Computed values

At the PBEsol level, Fe$_2$Pt$_3$Ni (C2/m) shows an electronic density of states near the Fermi level (within about 0.2 eV) of 0.927 states/eV per atom, a spin polarisation of the electronic states near the Fermi level of -48.42 %, a G$_H$ of 101.1 GPa, a Hill-averaged Young's modulus of 264.8 GPa, a maximum spin magnetic moment on a single atom of 3.018 μB and a Hill-averaged Poisson ratio of 0.310.
According to RPA@r²SCAN, SrCuSF (P4/nmm) has a formation energy of -2.35 eV per atom.
According to HSE12, Ni3PdIn4 (Im-3m) (remark: without LO-TO splitting) has a highest phonon wavenumber at q = 0 (without LO–TO splitting) of 207 1/cm.
According to optB86b-vdW, ScInN2 (R-3m) (+2.4% biaxial strain in the (0001) plane) has an average volume per atom of 12.5 Å³ per atom.
According to PBEsol, Ba2BN2H (R-3m) has a static dielectric constant κ of 12.7.
According to PBEsol, PbRuTeO$_6$ (P312) (+1% (0001) biaxial strain) has a theoretical band gap of 0.00 eV.
According to WC, FeGa$_2$Si (P6$_3$/mmc) (-1.2% (0001) biaxial strain) has an electronic density of states near the Fermi level (within about 0.2 eV) of 0.417 states/eV per atom, an E(ε) − E(0) of 4.426 meV/atom and an average of the two in-plane principal stresses (tension taken as positive) of -4.336 GPa.
According to PBEsol, YCuOTe (P4/nmm) (under 5 GPa) (remark: without LO-TO splitting) has a highest phonon wavenumber at q = 0 (without LO–TO splitting) of 512 1/cm.
According to HSE06, IrCuZn$_4$ (P4/mmm) has a bulk modulus B of 77 GPa.
According to HSEsol, Zn$_2$SiO$_4$ (I-42m) (under 3 GPa) has a theoretical minimum vertical band gap of 5.127 eV. Measurements on Zn2SiO4 (willemite, R-3) at ambient pressure find a band gap of 5.4 eV.
According to PET-OMat-S (machine-learned potential), LuScB2O6 (R-3) (+1% uniaxial strain along [0001]) has an E(ε) − E(0) of 0.458 meV/atom and a σ (uniaxial, tension positive) of 1.377 GPa.
According to HSE06+D3(BJ), Ga2I3Br (C2) has a hole effective mass (harmonic mean over directions) of 0.800 m0, a G$_H$ of 6.63 GPa, a Hill-averaged Young's modulus of 16.78 GPa, a largest normal-mode wavenumber at the simulation cell's Brillouin-zone center of 298.6 1/cm, a ΔE$_{mix}$ vs. C2/m GaI$_2$ and C2/m GaBr$_2$ of 9.357 meV/atom and a Hill-averaged Poisson ratio of 0.265.